[r2SCAN] Hg2ZnTe3 (space group Imm2), +1.5% biaxial strain parallel to (010): lowest q = 0 optical phonon frequency ν_opt (minus sign if imaginary) = 21.32 cm⁻¹
[PBE] CdSiO3 (space group R-3c), fixed MgSiO3 cell: static εr = 15